Computed values

* MnRuSn4 (I422): DFT-LDA density of states within about 0.4 eV of the Fermi level 0.592 states/eV per atom, spin polarisation near the Fermi level -23.45 %, largest spin moment on one atom 2.619 μB
* orthorhombic Y2Pd2Ge (Immm), constrained to the La2Pd2Ge lattice: GGA-PBEsol density of states within about 0.2 eV of the Fermi level 0.629 states/eV per atom, Drude plasma energy (mean over directions) 3.369 eV, resistivity times mean free path, ρλ (mean over directions) 19.25 10⁻¹⁶ Ω m²
* monoclinic ordered CdBr1.5Cl1.5 (C2), P = 1 GPa: DSH computed smallest direct gap 5.034 eV
* tetragonal Ti6Ga2C (P4/mmm), [001] axis strained uniaxially by +2%: DFT-LDA density of states within about 0.2 eV of the Fermi level 1.042 states/eV per atom, energy relative to the unstrained cell 2.473 meV/atom, uniaxial stress, positive in tension 2.825 GPa
* TiW (P21/m): r²SCAN electron-phonon coupling constant λ 0.610, electrons' mean free path at 300 K 3.730 nm
* cubic CuZn3Te4 (P-43m), biaxial ε∥ = +1%, (110) plane: HSE energy relative to the unstrained cell 1.275 meV/atom, mean in-plane stress, positive in tension 0.643 GPa
* monoclinic KLa2RuO6 (C2/m): r²SCAN (remark: not the ground state) computed band gap 1.29 eV
* hexagonal BaAu2 (P6/mmm): PBEsol+SOC (remark: without LO-TO splitting) highest zone-center phonon 114 cm⁻¹